Computed values

crystal, system, theory, remark, result
gas-phase protolysis Ir(acac)(cod) + HN(CH3)2 → Ir(N(CH3)2)(cod) + Hacac, "Hacac: acetylacetone (enol), acac: acetylacetonate, cod: 1,5-cyclooctadiene", r2SCAN-D4//ωB97X-D3(BJ), the same calculation in ωB97M-V missed its lab check on transition metals' reaction enthalpies, 298 K reaction enthalpy 157.1 kJ mol⁻¹
exchange reaction RuHCl₃(g) + AlH₃(g) → RuH₂Cl₂(g) + AlH₂Cl(g), -, CCSD(T)//ωB97X-D3(BJ), not checked against measurements; a ground state's spin is unsure, 298 K reaction enthalpy -161.8 kJ mol⁻¹
the gas-phase silylation W(CH3)6 + Si2H6 → W(SiH3)(CH3)5 + SiH3CH3, -, r2SCAN-D4//ωB97X-D3(BJ), not checked against measurements, 298 K reaction enthalpy -50.5 kJ mol⁻¹
exchange reaction HfH₂I₂(g) + AlH₃(g) → HfH₃I(g) + AlH₂I(g), -, ωB97M-V//ωB97X-D3(BJ), not checked against measurements, 298 K reaction enthalpy 47.7 kJ mol⁻¹; Gibbs free energy change for the reaction at 100 °C and 1 bar 42.5 kJ mol⁻¹; Gibbs free energy change for the reaction at 200 °C and 1 bar 40.6 kJ mol⁻¹; Gibbs free energy change for the reaction at 300 °C and 1 bar 38.6 kJ mol⁻¹; Gibbs free energy change for the reaction at 400 °C and 1 bar 36.6 kJ mol⁻¹
gas-phase ligand exchange Hf(N(CH3)2)3Cp + Al(CH3)3 → Hf(N(CH3)2)2(CH3)Cp + Al(N(CH3)2)(CH3)2, -, PBE0-D3(BJ)//ωB97X-D3(BJ), not checked against measurements, 298 K reaction enthalpy 1.5 kJ mol⁻¹
gas-phase ligand exchange Rh(CH2CHCH2)3 + Al(N(CH3)2)3 → Rh(CH2CHCH2)2(N(CH3)2) + Al(CH2CHCH2)(N(CH3)2)2, -, r2SCAN-D4//ωB97X-D3(BJ), not checked against measurements, 298 K reaction enthalpy 141.7 kJ mol⁻¹
the gas-phase oxidative addition Rh(EtCp)(CO) + SiH2Cl2 → Rh(SiH2Cl)(EtCp)Cl(CO), -, ωB97M-V//ωB97X-D3(BJ), this method missed its lab check on transition metals' reaction enthalpies, 298 K reaction enthalpy -151.6 kJ mol⁻¹; Gibbs free energy change for the reaction at 100 °C and 1 bar -80.8 kJ mol⁻¹; Gibbs free energy change for the reaction at 200 °C and 1 bar -61.1 kJ mol⁻¹; Gibbs free energy change for the reaction at 300 °C and 1 bar -41.5 kJ mol⁻¹; Gibbs free energy change for the reaction at 400 °C and 1 bar -21.9 kJ mol⁻¹
exchange reaction PtHF₅(g) + SiH₄(g) → PtH₂F₄(g) + SiH₃F(g), -, CCSD(T)//ωB97X-D3(BJ), "not checked against measurements; a large T1 diagnostic; a species has a lower, rearranged form; strong spin-orbit coupling is left out", 298 K reaction enthalpy -634.4 kJ mol⁻¹
the gas-phase protolysis Pt(MeCp)(CH3)3 + CH3SH → Pt(CH3S)(CH3)3 + MeCpH, MeCpH: 1-methylcyclopentadiene, PBE0-D3(BJ)//ωB97X-D3(BJ), the same calculation in ωB97M-V missed its lab check on transition metals' reaction enthalpies, 298 K reaction enthalpy 74.2 kJ mol⁻¹
gas-phase ligand exchange Ta((CH3)3CN)(N(CH3)2)3 + SiH2I2 → Ta((CH3)3CN)(N(CH3)2)2I + SiH2IN(CH3)2, -, PBE0-D3(BJ)//ωB97X-D3(BJ), not checked against measurements, 298 K reaction enthalpy -83.3 kJ mol⁻¹
exchange reaction TaH₂(CH₃O)₃(g) + BH₃(g) → TaH₃(CH₃O)₂(g) + BH₂OCH₃(g), -, r2SCAN-D4//ωB97X-D3(BJ), not checked against measurements, 298 K reaction enthalpy -1.4 kJ mol⁻¹
gas-phase ligand exchange SiF4 + Al(N(CH3)2)3 → SiF3N(CH3)2 + Al(N(CH3)2)2F, -, r2SCAN-D4//ωB97X-D3(BJ), not checked against measurements, 298 K reaction enthalpy -37.1 kJ mol⁻¹
gas-phase protolysis NbH3Cp2 + CH3OH → NbH3(CH3O)Cp + CpH, -, PBE0-D3(BJ)//ωB97X-D3(BJ), the same calculation in ωB97M-V missed its lab check on transition metals' reaction enthalpies, 298 K reaction enthalpy 103.3 kJ mol⁻¹
the gas-phase protolysis NbCl5 + PH3 → Nb(PH2)Cl4 + HCl, -, PBE0-D3(BJ)//ωB97X-D3(BJ), the same calculation in ωB97M-V missed its lab check on transition metals' reaction enthalpies, 298 K reaction enthalpy 59.0 kJ mol⁻¹
the gas-phase protolysis Ru(CH3)Cp(CO)2 + N2H4 → Ru(NH2NH)(CH3)(CO)2 + CpH, -, PW6B95-D3(BJ)//ωB97X-D3(BJ), the same calculation in ωB97M-V missed its lab check on transition metals' reaction enthalpies, 298 K reaction enthalpy 140.8 kJ mol⁻¹
exchange reaction RhCl(CO)₂(g) + SiF₄(g) → RhF(CO)₂(g) + SiClF₃(g), -, PBE0-D3(BJ)//ωB97X-D3(BJ), not checked against measurements, 298 K reaction enthalpy 117.9 kJ mol⁻¹
SiBr(NH₂)₃ + NH₃ → Si(NH₂)₄ + HBr (gas-phase protonolysis), -, r2SCAN-D4//ωB97X-D3(BJ), -, 298 K reaction enthalpy 36.2 kJ mol⁻¹
the gas-phase ligand exchange YCl3 + AlH(CH3)2 → YHCl2 + Al(CH3)2Cl, -, PW6B95-D3(BJ)//ωB97X-D3(BJ), not checked against measurements, 298 K reaction enthalpy 60.8 kJ mol⁻¹
Rh(NH₂)₂Cl + NH₃ → Rh(NH₂)₃ + HCl (gas-phase protonolysis), -, PW6B95-D3(BJ)//ωB97X-D3(BJ), the same calculation in ωB97M-V missed its lab check on transition metals' reaction enthalpies, 298 K reaction enthalpy 57.3 kJ mol⁻¹
Ti(CH₃O)₂F₂ + CH₃OH → Ti(CH₃O)₃F + HF (gas-phase protonolysis), -, r2SCAN-D4//ωB97X-D3(BJ), the same calculation in ωB97M-V missed its lab check on transition metals' reaction enthalpies, 298 K reaction enthalpy 39.6 kJ mol⁻¹
Al(CH₃)(OH)₂ + H₂O → Al(OH)₃ + CH₄ (gas-phase protonolysis), -, PW6B95-D3(BJ)//ωB97X-D3(BJ), -, 298 K reaction enthalpy -132.0 kJ mol⁻¹
exchange reaction InH₂(CH₃)(g) + SiH₄(g) → InH₃(g) + SiH₃CH₃(g), -, r2SCAN-D4//ωB97X-D3(BJ), not checked against measurements, 298 K reaction enthalpy -21.7 kJ mol⁻¹
the gas-phase silylation GaF3 + SiHCl3 → Ga(SiCl3)F2 + HF, -, CCSD(T)//ωB97X-D3(BJ), not checked against measurements, 298 K reaction enthalpy 49.7 kJ mol⁻¹
the gas-phase protolysis NbBr5 + (CH3)2NNH2 → Nb(CH3N(CH3)NH)Br4 + HBr, -, r2SCAN-D4//ωB97X-D3(BJ), the same calculation in ωB97M-V missed its lab check on transition metals' reaction enthalpies, 298 K reaction enthalpy -27.6 kJ mol⁻¹